Crystal; Symmetry; Case; Theory; Remark; Result
Fr2ScTlBr6; Fm-3m; neutral Sc_{Br} center, pure-element reservoirs, 30-atom supercell; hybrid DFT (HSE06); doubtful: it includes the strain energy of another functional's geometry; E_form 6.07 eV
Ca2Pd3; Cmce; (110) surface, 9.4 Å film; MS-PBEl; -; D(E) averaged from about 0.2 eV below to about 0.2 eV above EF 0.462 states/eV per atom
(10-10) TaWN surface; P31m; 9.0 Å thick film; MACE-MPA-0 (machine-learned potential); -; specific surface energy 2.24 J m⁻²
(100) Ag2Al surface; C2/m; 14.8 Å thick film; DFT-PBEsol; -; D(E) averaged from about 0.2 eV below to about 0.2 eV above EF 0.286 states/eV per atom
BaTa6O16; Amm2; -; hybrid DFT (HSE06); -; "computed largest spacing between adjacent energy levels near the Fermi level 3.761 eV; computed HOMO-LUMO gap 3.761 eV"
Hf2IrSi2; Immm; -; PET-MAD-S 1.6 (machine-learned potential); without LO-TO splitting; maximum zone-center phonon frequency (no LO-TO splitting) 431 cm^-1
SrLa5In6; Immm; neutral La-on-In antisite (next to 6 In, 6 La and 2 Sr), 24-atom cell, from the pure elements; PET-OMat-S (machine-learned potential); -; E_form 1.31 eV
MoCoSi; Pnma; -; DFT (r2SCAN); -; enthalpy of formation -0.41 eV atom⁻¹
(010) TiWB2 surface; Pmc21; 9.0 Å thick film; MS-PBEl; -; D(E) averaged from about 0.2 eV below to about 0.2 eV above EF 0.476 states/eV per atom
FeIr2Pt; I-4m2; -; hybrid DFT (HSE06); doubtful: it includes the strain energy of another functional's geometry; enthalpy of formation -0.20 eV atom⁻¹
TiW4Si10; I4/mmm; Cr_{W} center (site 1 of 2), doped with 25% chromium; DFT (LDA); -; D(E) averaged from about 0.4 eV below to about 0.4 eV above EF 0.221 states/eV per atom
InGaAl6N8; P3m1; -; PBEsol+D3(BJ); doubtful: it includes the strain energy of another functional's geometry; enthalpy of formation -1.35 eV atom⁻¹
Ti2NbSb; P4/mmm; -; AM05; -; computed band gap 0.00 eV
SrBi2S4; Cmcm; As_{S} center (next to 4 Bi), substitution level 1/16; DFT (r2SCAN); doubtful: the cell's symmetry or starting geometry may have kept it from a lower structure; "a 4.060 Å; b 13.38 Å; unit-cell parameter c 13.74 Å; avg. dopant–NN distance (4 neighbors) 2.917 Å; lattice volume change on a per-atom basis 1.135 %"
CrB-type nickel monoboride; -; Ge_{Ni} center, substitution level 1/12; DFT (r2SCAN); -; "a 3.013 Å; b 7.293 Å; unit-cell parameter c 2.982 Å; avg. dopant–NN distance (7 neighbors) 2.231 Å; lattice volume change on a per-atom basis 3.729 %"
IrCoCuAl; F-43m; -; PBEsol+DMFT; -; computed band gap 0.00 eV
(110) ScV2 surface; I4/mmm; 6.7 Å thick film; DFT (LDA); -; workfunction 4.23 eV
(100) CaAl4 surface; I4/mmm; 6.4 Å thick film; hybrid DFT (HSE06); doubtful: it includes the strain energy of another functional's geometry; specific surface energy 0.91 J m⁻²
Ta2Nb2MoP5; P-6m2; Bi_{Ta} center, substitution level 1/6; r2SCAN-L; doubtful: it includes the strain energy of another functional's geometry; substitution energy E_sub 5.38 eV
(100) BaAl2Te4 surface; P4/nbm; 8.4 Å thick film; DFT (r2SCAN); -; specific surface energy 0.21 J m⁻²
NbMoSn4; I4/mcm; -; DFT (r2SCAN); -; "a 6.830 Å; unit-cell parameter c 11.23 Å"
TaNbNi; Fmmm; neutral V_{Ta} center, 36 atoms per supercell; DFT (r2SCAN); -; "average displacement of first-nearest-neighbor atoms away from the defect site -0.016 Å; maximum atomic displacement in the host lattice 0.297 Å"
(10-10) Y4AuCu2Zn surface; R-3m; 7.1 Å thick film; DFT (LDA); doubtful: it includes the strain energy of another functional's geometry; specific surface energy 1.37 J m⁻²
Hf6O; P-31m; -; DFT-PBEsol; -; D(E) averaged from about 0.4 eV below to about 0.4 eV above EF 0.651 states/eV per atom
LaFeSnN; P4/nmm; -; DFT-PBEsol; -; "D(E) averaged from about 0.4 eV below to about 0.4 eV above EF 0.453 states/eV per atom; spin polarisation near the Fermi level -20.96 %; largest atomic spin magnetic moment 2.191 μ_B"
TiSn2S6; -; vanadium incorporated on the Sn sublattice in a sheet, doped with 12.5% vanadium; DFT (LDA); doubtful: the moment doesn't fit the electron count, so bands are partly filled on this k-mesh; "net spin magnetisation per cell 0.556 μ_B; largest atomic spin magnetic moment 0.499 μ_B"
(100) Sc3Mo4 surface; I4/mmm; 6.3 Å thick film; DFT (r2SCAN); -; workfunction 3.63 eV
TaPtAl; F-43m; neutral Pt_{Ta} center, 24 atoms per supercell; DFT (r2SCAN); -; computed HOMO-LUMO gap 0.000 eV
(110) alpha-zirconium monosilicide surface; -; 8.3 Å thick film; SG4; -; D(E) averaged from about 0.2 eV below to about 0.2 eV above EF 0.493 states/eV per atom
LaRh3In4; Im-3m; -; DFT-PBEsol; -; "D(E) averaged from about 0.4 eV below to about 0.4 eV above EF 1.163 states/eV per atom; max. Γ phonon freq. (computed cell) 232.3 cm^-1"
LaBiTe; Pnma; Zr_{La} center, substitution level 1/8; hybrid DFT (HSE06); doubtful: it includes the strain energy of another functional's geometry; substitution energy E_sub 3.22 eV
Au2Cu8Ge; -; (100) film, about 13 Å thick (on the ordered crystal's own axes), with Hg for the outermost Au; DFT-PBEsol; -; D(E) averaged from about 0.2 eV below to about 0.2 eV above EF 0.371 states/eV per atom